Calculated properties

Calculations on monoclinic Al2NiPt (space group P2_1) with DFT (PBEsol) yield a formation energy of -0.85 eV/atom.
With SevenNet-0 (machine-learned potential), we obtain for LaNi2B2C (space group I4/mmm) a formation energy of -0.48 eV/atom.
With DFT (PBEsol), we obtain for Fe2Co2PtNi (space group P4/mmm) (remark: doubtful: it includes the strain energy of another functional's geometry) a formation energy of 0.02 eV/atom.
With DFT (r2SCAN), we obtain for triclinic Ge2MgO5 (space group P-1) a formation energy of -2.16 eV/atom.
Calculations on BaPbHfZrO6 (space group Pmmm) with r²SCAN+rVV10 (remark: doubtful: it includes the strain energy of another functional's geometry) yield a formation energy of -3.28 eV/atom.
Calculations on a 2D sheet of trigonal PtSeTe (space group P3m1) (1L nanosheet) with r²SCAN+D3(BJ)-ATM yield a formation energy of -0.32 eV/atom.
Calculations on monoclinic ordered Sn0.5Ge0.5BiSbTe4 (space group C2/m) with DFT (r2SCAN) yield a formation energy of -0.01 eV/atom.
With MACE-MPA-0 (machine-learned potential), we obtain for Ag3InBi2O6 (space group C2/m) a formation energy of -0.99 eV/atom.
Calculations on trigonal Ga3In9SSe6Te5 (space group P31m) with PBE+D3 (remark: doubtful: it includes the strain energy of another functional's geometry) yield a formation energy of -0.44 eV/atom.
Calculations on tetragonal ordered Hf0.5Zr0.5GeO4 (space group I-4) with DFT (LDA) (remark: doubtful: it includes the strain energy of another functional's geometry) yield a formation energy of -2.98 eV/atom.
With r²SCAN+rVV10, we obtain for a 2D sheet of monoclinic ordered W0.5Mo0.5Te2 (space group Cm) (1L nanosheet) a formation energy of -0.11 eV/atom.
With MACE-MPA-0 (machine-learned potential), we obtain for LaNbO4 (space group I41/a) a formation energy of -3.28 eV/atom.
Calculations on rhombohedral AgAuLi7N3 (space group R3m) with DFT (r2SCAN) (remark: doubtful: it includes the strain energy of another functional's geometry) yield a formation energy of -0.30 eV/atom.
With DFT (PBE), we obtain for orthorhombic GeNiPdSi (space group Pmn2_1) a formation energy of -0.41 eV/atom.
Calculations on HfCoNiSi2 (space group I-4m2) with DFT (PBE) (remark: doubtful: it includes the strain energy of another functional's geometry) yield a formation energy of -0.70 eV/atom.
With DFT (r2SCAN), we obtain for SnGeSc2Te5 (space group Cm) (remark: doubtful: it includes the strain energy of another functional's geometry) a formation energy of -0.81 eV/atom.